At the r²SCAN with semicore states level, an O atom (bonded to 1 In and 2 Ga at 1.88 to 2.13 Å) in low-density a-InGaZnO$_{4}$ model with ρ = 4.75 g·cm⁻³ (defect-free, melt-quenched sample 6) (remark: such values missed their lab check; a learned potential made the glass) shows a ¹⁷O quadrupole coupling C_Q (eQV_zz/h) of 4.15 MHz.